Relaxed structures from a DFT study of the reaction SiCl4* → SiCl3* + Cl* on Si-terminated tetragonal MoSi2(112) precovered with 8.1 CO per nm²

They can include metastable forms and reference structures, such as a clean host or a free molecule. Learned potentials proposed many of the starting structures, and made any amorphous part.

A slab (C10Mo24O10Si60), relaxed in rev-vdW-DF2 with the first 48 atoms held:
104
Lattice="12.8556 0 0 -3.222 9.6417 0 0 0 27.5" pbc="T T F"
Si 3.178 3.18 6
Si 9.606 3.18 6
Si -0.039 6.394 6
Si 6.389 6.394 6
Si 3.172 9.608 6
Si 9.6 9.608 6
Si 5.609 2.397 6.673
Si 12.036 2.397 6.673
Si 2.392 5.611 6.673
Si 8.82 5.611 6.673
Si -0.825 8.825 6.673
Si 5.603 8.825 6.673
Mo 1.581 1.583 7.321
Mo 8.009 1.583 7.321
Mo 4.793 4.797 7.321
Mo 11.22 4.797 7.321
Mo 1.576 8.011 7.321
Mo 8.004 8.011 7.321
Si 3.982 0.769 7.968
Si 10.41 0.769 7.968
Si 0.765 3.983 7.968
Si 7.193 3.983 7.968
Si 3.977 7.197 7.968
Si 10.404 7.197 7.968
Si 3.196 3.199 8.641
Si 9.624 3.199 8.641
Si -0.02 6.413 8.641
Si 6.407 6.413 8.641
Si 3.191 9.627 8.641
Si 9.619 9.627 8.641
Mo 5.597 2.385 9.289
Mo 12.024 2.385 9.289
Mo 2.38 5.599 9.289
Mo 8.808 5.599 9.289
Mo -0.836 8.813 9.289
Mo 5.591 8.813 9.289
Si 1.57 1.571 9.937
Si 7.997 1.571 9.937
Si 4.781 4.785 9.937
Si 11.209 4.785 9.937
Si 1.564 7.999 9.937
Si 7.992 7.999 9.937
Si 4 0.787 10.609
Si 10.428 0.787 10.609
Si 0.784 4.001 10.609
Si 7.212 4.001 10.609
Si 3.995 7.215 10.609
Si 10.423 7.215 10.609
Mo 0.001 0.002 11.309
Mo 3.199 3.197 11.275
Mo 9.59 3.168 11.328
Mo -0.045 6.393 11.26
Mo 6.425 6.4 11.314
Mo 3.162 9.618 11.323
Si 8.888 5.547 11.811
Si -0.751 8.733 11.819
Si 5.549 8.816 11.932
Si 5.541 2.394 11.972
Si 12 2.382 12.021
Si 2.397 5.627 12.01
Si 1.548 1.768 12.481
Si 8.074 8.225 12.508
Si 7.974 1.595 12.649
Si 4.797 4.842 12.626
Si -1.608 4.843 12.657
Si 1.551 7.986 12.737
Mo 0.786 4.07 13.115
Mo 10.422 7.172 13.209
Mo 3.924 0.794 13.271
Mo 10.365 0.822 13.313
Mo 7.185 3.974 13.372
Mo 4.052 7.237 13.354
Si 9.623 3.29 13.833
Si -0.091 6.447 13.836
Si -1.857 9.486 13.818
Si 7.949 6.328 13.865
Si 3.174 9.601 13.858
Si 2.912 3.165 14.134
Si 6.276 8.182 14.334
Si 5.403 2.499 14.56
Si 1.972 5.738 14.776
Si 12.316 0.693 14.912
Si -0.365 2.987 14.919
Si 5.521 5.71 14.913
C 9.561 1.042 15.134
C 3.705 0.134 15.163
C 10.305 7.2 15.223
C 3.633 7.573 15.312
C 4.181 3.608 15.371
C 7.498 3.84 15.36
C 10.796 3.775 15.449
C 6.323 1.169 15.572
O 4.595 4.761 15.982
C 6.413 7.164 16.029
O 9.203 1.16 16.239
O 0.372 9.393 16.254
O 10.424 4.399 16.395
O 10.246 7.308 16.377
O 7.645 3.804 16.511
O 3.558 7.803 16.453
C 12.173 0.409 16.739
O 6.496 0.855 16.7
O 6.91 7.226 17.111
O 12.17 0.229 17.871
